SiBr3Cl adsorbed on Sc/Si-terminated ScSi(010) (axes c < a < b) by detailed balance with unit sticking on rev-vdW-DF2 (remark: this method missed its lab check on binding energies) → log10 k_des(200 °C) in s⁻¹ -17.7, log10 k_des(300 °C) in s⁻¹ -11.8, log10 k_des(400 °C) in s⁻¹ -7.8
adsorbate-free Pt(111), surface Pt atom (bonded to 9 Pt, and to O of the adsorbate; 0.1 Å above the adsorbate-free surface's top heavy atom) beside intact adsorbed acetic acid, coverage 0.94 per nm² by r²SCAN ΔSCF on r²SCAN+rVV10 geometries → Pt 4f7/2 core-level binding energy relative to E_F (calibrated against one experimental peak) 71.10 eV, Pt 4f7/2 BE shift from the substrate signal 0.04 eV, initial-state term of ΔE_B(Pt 4f7/2) relative to the substrate line 0.05 eV, relaxation contribution to the Pt 4f7/2 chemical shift with respect to the substrate peak -0.01 eV
amorphous In-Ga-Zn oxide (In:Ga:Zn = 2:3:1), O atom (bonded to 1 In and 2 Ga; 2.69 Å from the defect) at an O vacancy holding one H (charge +1; as H on metal; the missing O was bonded to 2 Ga and 1 Zn; nearest metals Ga at 1.7 Å, Zn at 2.2 Å, Ga at 2.2 Å, Zn at 2.8 Å and Ga at 3.2 Å) by r2SCAN (remark: such values missed their lab check; a learned potential made the glass; includes a lasting rearrangement of the glass) → nuclear quadrupole coupling constant C_Q of ¹⁷O 5.39 MHz, asymmetry η_Q of the quadrupole coupling tensor 0.69
Mg at the coincidence-site interface formed by Cu(111) and 3C-SiC(-1-1-1) with C termination, substituting for Cu 0.7 Å from the interface plane, one solute atom per 0.72 nm², matched at 13:9 surface cells, rotated by 13.9°, SiC strained by -1.4% and -1.4% by r2SCAN (remark: not checked against measurements; an idealized interface, with no sites tried inside the SiC) → segregation energy relative to a substitutional site in bulk Cu (negative = favorable segregation) -0.69 eV
bixbyite indium oxide (Ia-3, No. 206), F-Ga pair (F_i–Ga_In), charge 0, spin 1/2, on the In site with 6 O at a mean 2.18 Å, about C1 symmetry, nucleus: In with 6 O at 2.12 to 2.32 Å, 2.32 Å from the atom with the most spin by DD-PBE0 on HSE06 geometries → C_Q(¹¹⁵In) -137 MHz, spin density integrated over the atom's Voronoi cell -0.004 electrons
dissociation of adsorbed CH3CH2OH to adsorbed CH3CH2O and H on Mo(110) with 2.3 preadsorbed acetylacetonate ligands per nm², 1.75 nm² cell, acac: acetylacetonate by RPBE//rev-vdW-DF2 (remark: the layer has a lower arrangement that the search missed; the barrier may be too high, as the path starts above the reactants' lowest state; the clean surface's cell may differ in width) → E_TS(covered) − E_TS(clean), both relative to the gas phase 0.79 eV
otherwise H-covered 3C-SiC(001)-2×1, reaction Cl* + H* → HCl(g) (recombinative desorption) at the two atoms of one dimer (Si-Cl and Si-H), 1.52 nm² cell by RPBE//r²SCAN+rVV10 (remark: not checked against measurements) → overall reaction energy, products separated 3.16 eV
(-111) facet of monoclinic ZrO2 hydroxylated to 4.5 bridging OH sites per nm², band of the bend of OH bonded to Hf and two Zr (the higher in wavenumber of 2 such; one mode per cell) at the reacting site after the step O-HfCl3* + H2O → O-HfCl2(OH)* + HCl (earlier: HfCl4 binds at O-H and loses Cl as HCl), 1.3 nm² cell by r²SCAN+rVV10 (remark: not checked against measurements; the product may have lower forms) → per-cell infrared absorption intensity for light polarized normal to the surface 29 km/mol
VSi2 (P6222), free-standing 1.05 nm thick (0001) film, 5 atomic layers, 300 K, current along [10-10] by RPBE on rescaled r²SCAN geometries (remark: not checked against measurements) → ballistic conductance per unit width 4.99 G₀/nm, specific ballistic conductance G_b/A 0.363 ×10¹⁵ S/m², specific ballistic conductance (G/A) divided by its bulk value 0.885, conductivity relative to bulk at the same constant relaxation time 0.985, majority-spin ballistic conductance fraction G_maj/(G_maj + G_min) 41 %
H3PO4 attack on a SiF3-OSiH3 cluster representing SiO2 with Si–O bond rupture in aqueous medium, 4 further explicit waters, etchant at 1 mol/L, associative path by ωB97M-V/SMD//B3LYP-D4 (remark: this method missed its lab check) → electronic energy of INT3 (adduct) relative to the separated reactants -55.9 kJ mol⁻¹, electronic energy of TS4 (H transfer) relative to the separated reactants -42.2 kJ mol⁻¹, electronic energy of the adduct formed as the fourth intermediate, taking the reactants at infinite separation as zero -47.5 kJ mol⁻¹, ΔE_elec(separated reactants → TS5, Si–O bond breaking) -35.6 kJ mol⁻¹, relative electronic energy of the product complex (separated reactants set to zero) -44.7 kJ mol⁻¹
amorphous gallium zinc oxide with an atomic Ga:Zn ratio of 1:1, Zn atom (neighbours O at 1.97, 1.98 and 2.06 Å; H at 1.62 Å; nearest metal Ga at 3.02 Å; 1.62 Å from the defect) at interstitial H (charge -1; as H on metal; nearest metals Zn at 1.6 Å, Zn at 1.7 Å, Ga at 3.2 Å, Ga at 3.2 Å and Ga at 3.5 Å) by HSE06 on r²SCAN geometries (remark: such values missed their lab check; a learned potential made the glass; usually not the lowest form at this charge; includes a lasting rearrangement of the glass) → nuclear quadrupole coupling constant C_Q of ⁶⁷Zn -23.7 MHz, asymmetry η_Q of the quadrupole coupling tensor 0.62
pristine m-HfO2(001), ordered monolayer of the carboxylic acid C13H10O2 (R-COOH → RCOO* + H*, R = biphenyl-4-yl, H* on a surface anion), 3.79 molecules per nm², 2 per cell by rev-vdW-DF2 (remark: includes a rearrangement of the surface) → mean number of surface anchoring bonds 3 per molecule, average O(molecule)–Hf(surface) bond distance 2.33 Å
molybdenum mononitride (Pnma, No. 62), vacancy-mediated Nb diffusion, on Mo's site, paired with a vacancy of Mo, axes b < c < a by RPBE on r²SCAN geometries (remark: the same calculation in r2SCAN missed its lab check; the perfect host can distort, which makes this less sure) → extrinsic diffusion activation energy (fixed vacancy concentration) 2.70 eV
lone Ga ad-atom directly on InP(110), with no layer in between by transition-state theory on rev-vdW-DF2 with r²SCAN+rVV10's prefactor (remark: the same calculation in r2SCAN+rVV10 missed its lab check on barriers; only a scale, as the barrier is under 3 kT) → hop frequency per pathway in the easiest direction at 400 °C 1.1e+11 s⁻¹
germanium, interstitial H (H_i), at the measured lattice, charge 0, spin 1/2, about D3d symmetry by PBEsol on HSE06 geometries (remark: this charge is never the stable one; probably depends on the cell's size) → total net spin on germanium atoms 0.97 electrons, total net spin on hydrogen atoms 0.03 electrons
amorphous indium gallium oxide with an atomic In:Ga ratio of 1:1, Ga atom (bonded to 4 O; 3.55 Å from the defect) at an O vacancy (charge +2; the missing O was bonded to 1 In and 2 Ga; nearest metals Ga at 2.2 Å, Ga at 2.3 Å, In at 2.5 Å, Ga at 2.8 Å and Ga at 3.6 Å) by LAK on r²SCAN geometries (remark: such values missed their lab check; a learned potential made the glass) → ⁷¹Ga QCC (C_Q) 14.4 MHz